crystal	space group	method	result
AgBr5CdRb2	Cmc2_1, orthorhombic	r2SCAN+rVV10	volume 31.7 Å³/atom
MnNi4Zr	F-43m, cubic	DFT (r2SCAN)	reflectance (450 nm) 47 %; reflectance (550 nm) 61 %; reflectance (633 nm) 68 %; reflectance (650 nm) 69 %
NaHgReO4	Cmcm	r2SCAN+rVV10	distance to the next valence band 0.39 eV
In2IrPt2Sc5	P4/mbm, tetragonal	DFT (r2SCAN)	states at the Fermi level 0.63 per eV per atom
As6Ca4Ir7	Im-3m, cubic	DFT (r2SCAN)	mean Bader basin volume (Ca) 11.4 Å³; mean Bader basin volume (Ir) 19.6 Å³; mean Bader basin volume (As) 17.9 Å³
BaBi15O48Ti12	P1, triclinic	DFT (r2SCAN)	electron mass (along a) 8.3 m_e
ScMg3Au2	Pmc21	DFT (r2SCAN)	interband ε2 (0.5 eV) 112; interband ε2 (0.75 eV) 57; interband ε2 (1 eV) 42; interband ε2 (1.25 eV) 32; interband ε2 (1.5 eV) 28; interband ε2 (2 eV) 18
InO12P3Zr2	R-3c, rhombohedral	hybrid DFT (HSE06)	computed band gap 5.15 eV
NbTi2Zn3	P4/mmm, tetragonal	DFT (r2SCAN)	volume 15.5 Å³/atom
H3Hg2S2	P1, triclinic	r2SCAN+rVV10	mean Bader basin volume (Hg) 30.2 Å³; mean Bader basin volume (H) 6.7 Å³; mean Bader basin volume (S) 28.8 Å³
AlSe4Te	P2/m, monoclinic	r2SCAN+rVV10	resistivity times mean free path along worst axis 73.3 ×10⁻¹⁶ Ω m²
FeTa5W4	P4/mmm, tetragonal	DFT (r2SCAN)	density 17.2 g/cm³